amorphous InZnO_x (In/Zn = 1/5), O atom (neighbours Zn at 2.07 Å (which has 4 O), In at 2.11 Å (4 O), In at 2.12 Å (4 O), Zn at 2.23 Å (4 O); 2.32 Å from the defect) at an O vacancy (charge +2; the missing O was bonded to 3 In and 1 Zn; nearest metals In at 2.3 Å, In at 2.4 Å, In at 2.7 Å, Zn at 2.8 Å and Zn at 3.2 Å), spectral broadening 1 eV, measured ZnO peak used as the energy calibration standard by r²SCAN with a full core hole (remark: not checked against measurements; a learned potential made the glass) -> O K-edge σ$_{abs}$ at peak 1 of 4 0.89 Mb, absolute height of the 2nd of 4 peaks in the oxygen K-edge absorption spectrum 0.97 Mb, O K-edge absorption cross section at the 3rd of 4 peaks 0.43 Mb, O K-edge NEXAFS peak height (absolute cross section, 4th of 4 peaks) 0.40 Mb